Calculated properties

crystal & space group & case & theory & result & experiment \\
\hline
Ba3 O7 Zr2 & I4/mmm & - & hybrid DFT (HSE06) & magnetization M 0.0 Bohr magnetons per atom & - \\
Mn8 Zn1 Zr3 & P3m1 & - & DFT (r2SCAN) & site magnetic moment (max.) 3.34 Bohr magnetons; magnetization 0.00 T; magnitude of the spin polarisation of the Fermi-level density of states 0.00 % & - \\
Ta3AlN & Cmcm & - & DFT (r2SCAN) & shear modulus G 106 GPa; Young modulus 275 GPa & - \\
chalcopyrite LiInTe2 & I-42d & (110) surface & the study of adsorption in HSE06 (starting from r²SCAN+rVV10's structures) & adsorption energy E$_{ads}$ of CO calculated with the HSE06 hybrid functional -0.28 eV & - \\
Ag1 Pb1 Sb1 Te3 & Imm2 & - & r²SCAN+rVV10 & magnetization M 0.0 Bohr magnetons per atom & - \\
Cu2 Mg1 Se4 Sn1 & I-42m & - & r²SCAN+rVV10 & density ρ 5.14 g cm⁻³; formation energy ΔE$_{cp}$ relative to the most competing phases 28 meV/atom; cohesive energy 3.63 eV per atom & density 5.188 g/cm³ (tetragonal, polycrystal, directly measured) \\
Ga1 O3 Sc1 & P6$_{3}$cm & - & G0W0@r²SCAN & theoretical G0W0 band gap 5.57 eV & - \\
Ga3 Nd5 & I4/mcm & - & DFT (r2SCAN) & density ρ 6.83 g cm⁻³; formation energy ΔE$_{cp}$ relative to the most competing phases 14 meV/atom; electronic density of states at the Fermi level N(E$_{F}$) 0.99 per eV per atom & - \\
Mo1 Sb2 Se1 & P2$_{1}$/c & - & DFT (r2SCAN) & magnetization M 0.0 Bohr magnetons per atom & - \\
MgHg4Te5 & I-4m2 & - & hybrid DFT (HSE06) & magnetization M 0.0 Bohr magnetons per atom & - \\
Ni3TeSe & P21/m & - & r²SCAN+rVV10 & theoretical bandgap energy 0.0 eV & - \\
LiNdTi2O6 & Pmc21 & - & HSE06 (on a learned potential's structures, which DFT didn't relax again where its forces were small, with any size correction from that potential's own relaxations, and in HSE06's lattice) & E$_{m}$ (Cu_i, lowest-barrier path, HSE06) 0.195 eV & - \\
Bi2 Na1 Sr1 & P4/nmm & - & r²SCAN+rVV10 & volume 34 Å³ per atom & - \\
Ti$_{2}$CdC MAX phase & - & - & DFT (PBEsol) & volume 15 Å³ per atom & - \\
Ni5 Pd7 & C2/m & (001) face & DFT (r2SCAN) & surface energy 1.5 J m⁻² & - \\
Hg1 Mg1 Se4 Zn2 & I-4 & - & DD-r²SCANH with spin-orbit coupling & theoretical bandgap energy 2.1 eV & - \\
N36 Nb1 W17 Zn18 & P-6m2 & (10-11) face & DFT (r2SCAN) & surface energy 2.1 J m⁻² & - \\
Ga2 O6 Sr3 & I4/mmm & - & HSE06+D3 & theoretical smallest direct band-gap energy E$_{g}$,dir 3.76 eV; theoretical band gap including spin-orbit coupling 3.03 eV; density ρ 5.71 g cm⁻³; formation energy ΔE$_{cp}$ relative to the most competing phases 7 meV/atom & - \\
V5GaC2 & Immm & (103) surface & DFT (r2SCAN) & work function φ 4.9 eV & - \\
K2HgSnTe4 & I-42m & - & DFT (r2SCAN) & shear modulus G 10 GPa; Young modulus 26 GPa & - \\
Pb3 Sr5 & I4/mcm & - & DFT (r2SCAN) & density ρ 5.62 g cm⁻³; formation energy ΔE$_{cp}$ relative to the most competing phases 12 meV/atom; cohesive energy 2.89 eV per atom; electronic density of states at the Fermi level N(E$_{F}$) 0.23 per eV per atom & - \\
Cu2 Te2 Tl1 & I4/mmm & (001) face & DFT (r2SCAN) & meta-GGA (r2SCAN) adsorption energy for *H 0.84 eV; r²SCAN adsorption energy of OOH 3.856 eV; difference in adsorption energy (H minus OOH) at the r2SCAN level -3.02 eV & - \\
Ag2 Be1 Ge1 S4 & I-42m & elements: metals & hybrid DFT (HSE06) & lowest E$_{f}$ (antisite pair) 1.11 eV & - \\
S3 Sc2 & Fddd & - & the study of doping limits (r²SCAN, against HSE06's band edges) & n-type doping limit below the CBM -0.74 eV; p-type pinning level E$_{pin}$ − E$_{VBM}$ 0.67 eV; lower of the n-type and p-type doping limits -0.74 eV & - \\